First-principles data

amorphous InGaZnO4 of low density (5.24 g/cm³), In atom (with a share of the trapped electrons; neighbours O at 2.12, 2.29 and 2.41 Å; nearest metal Ga at 3.07 Å; 4.04 Å from the defect) at interstitial H (charge -1; as a hydroxyl; nearest metals Ga at 2.4 Å, Zn at 2.5 Å, Ga at 3.1 Å, Ga at 3.6 Å and Zn at 3.6 Å) | r2SCAN meta-GGA (remark: not checked against measurements; a learned potential made the glass; it may ionize in a larger cell; metals trap two of the electrons, and in HSE06 such forms are almost never as stable as charge +1; includes a lasting rearrangement of the glass; without the cell's charged background, about 0.2 eV higher per unit of positive charge; with the core hole its sign may differ) | initial-state In 1s core-level shift (CLS) from the mean In binding energy in the defect-free film 0.04 eV | initial-state indium 1s core-electron binding energy minus that of the same atom without the defect 0.08 eV